{"compound": "orthorhombic Rb2AuBi", "space_group": "Cmcm", "method": "DD-r²SCANH+SOC", "computed E_g [eV]": 1.7}
{"compound": "monoclinic AlB3N4", "space_group": "Cm", "system": "+0.8% uniaxial strain along [100]", "method": "RS-DDH", "computed E_g [eV]": 4.3}